With Boltzmann transport with scattering in proportion to the density of states (r2SCAN's bands fitted to HSE06's, with spin-orbit coupling), we obtain for trigonal Mg6As3P (P-3m1) (temperature: 900, bands: hse06, doping: 19) a Seebeck coefficient at 900 K and an electron concentration of 10¹⁹ cm⁻³ (scattering rate proportional to the DOS) of -369 μV K⁻¹ and a thermoelectric power for 10¹⁹ holes/cm³ at 900 K in the DOS scattering model of 306 μV K⁻¹.

Calculations on monoclinic Pd3SnO8 (P21/c) (temperature: 900, bands: hse06, doping: 19) with Boltzmann transport with scattering in proportion to the density of states (r2SCAN's bands fitted to HSE06's, with spin-orbit coupling) yield a Seebeck coefficient at 900 K and an electron concentration of 10¹⁹ cm⁻³ (scattering rate proportional to the DOS) of -572 μV K⁻¹ and a thermoelectric power for 10¹⁹ holes/cm³ at 900 K in the DOS scattering model of 626 μV K⁻¹.

Calculations on orthorhombic TlBiS4 (Ibca) (temperature: 900, bands: hse06, doping: 19) with Boltzmann transport with scattering in proportion to the density of states (r2SCAN's bands fitted to HSE06's, with spin-orbit coupling) yield a Seebeck coefficient at 900 K and an electron concentration of 10¹⁹ cm⁻³ (scattering rate proportional to the DOS) of -125 μV K⁻¹ and a thermoelectric power for 10¹⁹ holes/cm³ at 900 K in the DOS scattering model of 192 μV K⁻¹.

Calculations on cubic Cu3TaTe4 (P-43m) (temperature: 900, bands: hse06, doping: 19) with Boltzmann transport with scattering in proportion to the density of states (r2SCAN's bands fitted to HSE06's, with spin-orbit coupling) yield a Seebeck coefficient at 900 K and an electron concentration of 10¹⁹ cm⁻³ (scattering rate proportional to the DOS) of -493 μV K⁻¹ and a thermoelectric power for 10¹⁹ holes/cm³ at 900 K in the DOS scattering model of 345 μV K⁻¹.

With Boltzmann transport with scattering in proportion to the density of states (r2SCAN's bands fitted to HSE06's, with spin-orbit coupling), we obtain for TlCuO (I41/a) (temperature: 900, bands: hse06, doping: 19) a Seebeck coefficient at 900 K and an electron concentration of 10¹⁹ cm⁻³ (scattering rate proportional to the DOS) of -259 μV K⁻¹ and a thermoelectric power for 10¹⁹ holes/cm³ at 900 K in the DOS scattering model of 497 μV K⁻¹.